Simulation summary

a bilayer of α-In2Se3-type Ga2Se3 (fourfold side down) on α-In2Se3-type Ga2Se3 (fourfold side up) midway between AcBbA BcCaB and AcBbA CaAbC stacking, sites lettered from the bottom, anions in capitals / LDA (remark: not checked against measurements) / bilayer energy minus that of the AcBbA BcCaB stacking order: 15.71 meV per unit cell / interlayer distance between facing atomic planes: 3.237 Å
amorphous 1:1:4 indium-gallium-zinc oxide, Zn atom (neighbours O at 1.92, 1.94 and 2.03 Å; nearest metal Zn at 2.84 Å; 1.9 Å from the defect) at an O vacancy (charge +1; the missing O was bonded to 4 Zn; nearest metals Zn at 1.9 Å, Zn at 2.1 Å, Zn at 2.3 Å, Zn at 3.1 Å and In at 3.5 Å) / LAK on r²SCAN geometries (remark: not checked against measurements; a learned potential made the glass; the isotropic part lacks core polarization; this form is never the stable one in HSE06) / isotropic HFCC of ⁶⁷Zn: 158 MHz / ⁶⁷Zn hyperfine tensor eigenvalue closest to zero: 148 MHz / intermediate-magnitude principal value of the ⁶⁷Zn hyperfine tensor: 152 MHz / ⁶⁷Zn HFC tensor principal value of greatest magnitude: 173 MHz
substitutional Gd_Hf defect at the (100) 180° domain wall of Pca2_1 HfO2, with the tetragonal pattern kept and the polar layers in register, charge -1, defect at (0.5, 0, 0.5) of the non-polar parent's cell, one defect per 51 Å² of wall / PBEsol on r²SCAN+rVV10 geometries (remark: not checked against measurements; the fixed cell favours places midway through a step; uncorrected for its images' field, which can attract the wall) / binding energy of the defect to the domain wall, positive for attraction: 0.043 eV
the reaction BH3* + F* → BH2* + HF* on Mo(110) precovered with 7.1 F per nm², 1.12 nm² cell / harmonic transition-state theory on optB88-vdW//rev-vdW-DF2 (remark: the same calculation in rev-vdW-DF2 missed its lab check on clean surfaces' barriers; the layer rearranges into a higher form than its reference, and a lower one may exist; an adsorbed state may be short-lived) / log10 of the reverse reaction rate per site in s⁻¹ at unit coverages and 300 °C: 10.8
atomic O adsorbed on amorphous SiO2 with 4.1 Si-CH3 per nm², coverage 0.69 per nm² / r²SCAN+rVV10 (remark: not checked against measurements; one small patch, and a learned potential made the glass; at best metastable, as a reacted form is lower in r2SCAN+rVV10; a bond of the surface opens) / binding energy to the surface (negative if bound): -1.71 eV / binding energy relative to ½ O2 (negative = more stable than ½ O2): 1.13 eV
diffusion of the Sc self-interstitial along the coincidence interface of Al3Sc(111) with N-terminated WC-type TaN(0001), matched at 1:4 surface cells, rotated by 0°, TaN strained by -1.6% and -1.6% / r2SCAN (remark: this method missed its lab check; an idealized interface; the defect's lowest form includes an antisite, and might come apart; a path might leave an antisite behind; the defect probably lies lower away from the interface) / migration energy along [10-1]: 2.75 eV / migration energy along [-12-1]: 2.75 eV / lowest-direction migration energy relative to bulk: 1.95 eV / migration barrier in the easiest direction minus the bulk's, plus the segregation energy: -0.10 eV
one added water molecule (whole or as two hydroxyls) in amorphous In-Ga oxide (In:Ga = 1:1), at a site beside a void where it rests at charge 0 as two hydroxyls, with O bonded to In at 2.16 Å, In at 2.31 Å, In at 2.50 Å, and O bonded to Ga at 1.95 Å, In at 2.35 Å, In at 2.38 Å / r2SCAN (remark: a learned potential made the glass; not checked against measurements, and a related check on crystals missed; one site in one model) / energy change on splitting the molecule into two hydroxyl groups: -0.51 eV
YPdAl [Pnma], r2SCAN structure, axes b < a < c / r²SCAN + SOC / mean Fermi velocity v_F: 4.79 ×10⁵ m/s
tetragonal (P42/nmc) phase of Hf0.5Zr0.5O2 doped with Dy on 6.25% of cation sites, with 1.56% of the O sites vacant for charge compensation, stress-free, one quasi-random Hf15Zr15Dy2O63 cell / r²SCAN+rVV10 / effective coordination number of Dy: 7.7 / average bond length l_av of Dy: 2.324 Å / effective coordination number of Hf: 6.6 / average bond length l_av of Hf: 2.137 Å / effective coordination number of Zr: 6.9 / average bond length l_av of Zr: 2.162 Å
IrAl [Pm-3m], free-standing 1.06 nm thick (110) film, 5 atomic layers, with 7.9 Cl atoms/nm² adsorbed in an ordered layer on the top face / PBEsol on rescaled r²SCAN geometries (remark: not checked against measurements; the adsorbed atoms are so close that they probably repel and overlap) / adsorption energy per Cl atom relative to ½ Cl2 (negative = bound, no ZPE): -1.76 eV
amorphous InGaZnO4, Ga atom (with a share of the trapped electrons; neighbours O at 1.82, 1.87 and 1.94 Å; nearest metal In at 2.57 Å; 2.69 Å from the defect) at an O vacancy holding one H (charge -1; as H on metal; the missing O was bonded to 1 In, 1 Ga and 2 Zn; nearest metals Zn at 1.9 Å, Zn at 2.1 Å, In at 2.7 Å, Ga at 2.7 Å and Zn at 3.1 Å) / LAK on r²SCAN geometries (remark: such values missed their lab check; a learned potential made the glass; metals trap two of the electrons, and in HSE06 such forms are almost never as stable as charge +1; the sign means little, as η is near 1) / quadrupole interaction constant C_Q of the ⁷¹Ga nucleus: -20.7 MHz / quadrupolar asymmetry parameter η_Q: 0.87
cyclic fragment cyclo[CH2CHCHCHCHCHCHCH] adsorbed on the θ-CuAl2(001) surface with Al termination / RPBE//rev-vdW-DF2 (remark: the same calculation in rev-vdW-DF2 missed its lab check) / energy of formation from CH4(g) and H2(g): 10.29 eV
OH-terminated m-HfO2(-111) (terminal OH: 2.3 nm⁻², bridging OH: 2.3 nm⁻²), C atom (bonded to 3 H and Al; C-Al 1.95 Å) of intact adsorbed AlMe2Cl, coverage 0.76 per nm² / r²SCAN ΔSCF on r²SCAN+rVV10 geometries (remark: its lab check passed, but had no case like this) / binding energy E_b of the carbon 1s level with respect to the vacuum level of the surface without adsorbates (calibrated to one measured line): 288.11 eV
amorphous MoO3 with 4.1 OH per nm² (a model of molybdenum's native oxide), reaction O-H* + Ru(tmm)(CO)3 → O-Ru(CO)3(tmm·H)* (Ru(tmm)(CO)3 = tricarbonyl(trimethylenemethane)ruthenium) at a full inhibitor layer of 3-hexyne (bound by hexyne + H* → C6H11*; 2.7 per nm²), less one molecule per cell,, 1.46 nm² cell / optB88-vdW//r²SCAN+rVV10 (remark: not checked against measurements; a surface atom is drawn up, over an unknown barrier; an unconfirmed saddle; one patch of a glass that a learned potential made) / ΔE_TS (vs. separated reactants): 0.70 eV / barrier height measured from the adsorbed state: 1.75 eV / ΔE_TS, inhibited minus uninhibited surface, each at its best site: 0.70 eV
gallium monoarsenide, platinum-for-gallium substitution, charge -1, no free-carrier scattering, 1e20 defects/cm³ / HSE06 (partly with r²SCAN force constants) + T-matrix and Boltzmann transport (remark: the same calculation in r2SCAN missed its lab check on dopants that give free carriers; the defect's scattering is probably a little low; rough, as its electronic state depends on the k-points; the force constants are rough) / κ_L at 200 K: 25.8 W/(m K) / κ_L at 400 K: 15.9 W/(m K) / κ_L at 600 K: 11.7 W/(m K)
aluminium nitride [P63mc], knocked-on aluminum atom, wurtzite structure, bonded to 4 N, 192-atom cell at 0 K, kicked along [0.91 -0.22 -0.69 -1], 48° from pointing at a bonded neighbour, on a line that passes 0.9 Å from the N atom 4.3 Å ahead, one trajectory after a recoil of 42.8 eV / r2SCAN (remark: not checked against measurements) / excess potential energy ΔE_pot over the pristine lattice at the trajectory's highest-energy snapshot: 32.44 eV